Computed values

[optB88-vdW] Rb3KAg2Sb2 (Pm), Sr_{K}, 1 in 4 (remark: doubtful: it includes the strain energy of another functional's geometry): substitution energy = 0.24 eV
[SCAN] LaYFe2CSi2 (Cm) (remark: doubtful: it includes the strain energy of another functional's geometry): formation energy = -0.56 eV/atom
[TM] Sc4CS3 (Cmmm): density of states within about 0.4 eV of the Fermi level = 0.324 states/eV per atom
[SOGGA] NbPd14Al (P4/mmm): density of states within about 0.4 eV of the Fermi level = 1.019 states/eV per atom
[vdW-DF3-opt2] La5RuTe4 (I4/m) (remark: doubtful: it includes the strain energy of another functional's geometry): formation energy = -1.29 eV/atom
[vdW-DF2] GaAlBAs2P (C2): hole mass (harmonic mean over directions) = 0.226 m_e
[GW (G0W0 from r2SCAN)] ordered InP0.2As0.8 (010) (Imm2), 10.7 Å film: computed smallest direct gap = 1.658 eV
[optPBE-vdW] Y3LuW4N12 (C2) (remark: doubtful: it includes the strain energy of another functional's geometry): formation energy = -1.16 eV/atom
[DFT (r2SCAN)] L12 Pt3Ag, Li_{Pt}, 1 in 24 (remark: doubtful): substitution energy = -0.96 eV
[TASK] Mg3CdSn2O6 (Pm), Cu_{Sn} (4-fold site), 1 in 4: net spin moment of the cell = 1.002 μB, largest spin moment on one atom = 0.586 μB
[r2SCAN+rVV10] In2PbF4 (I4/mmm), ultrathin sheet, 1 layer: formation energy = -2.10 eV/atom
[DFT (r2SCAN)] Sr2MgPt2Sn3 (Cm), Cd_{Sn} (site 3 of 3), 1 in 12: lattice constant a = 11.50 Å, lattice constant b = 4.453 Å, lattice constant c = 7.694 Å, mean distance from the doped site to its 3 nearest neighbours = 2.893 Å, change in volume per atom = 0.122 %
[DFT (r2SCAN)] Cs3Rb2CuBi2 (R-3m): elastic constant C44 = 3.82 GPa, Poisson's ratio (Hill average) = 0.303, longitudinal speed of sound in a polycrystal = 2.111 km/s, transverse speed of sound in a polycrystal = 1.122 km/s, elastic Debye temperature = 105.5 K
[SG4] Sr6AgPt (R-3): density of states within about 0.4 eV of the Fermi level = 0.772 states/eV per atom
[DFT-PBEsol] VOF2 (Cc): lattice constant a = 9.163 Å, lattice constant b = 5.247 Å, lattice constant c = 5.247 Å
[hybrid DFT (HSE06)] ordered Mg0.75Zn0.25O (100) (P4/nmm), 7.5 Å film: ionization potential = 5.16 eV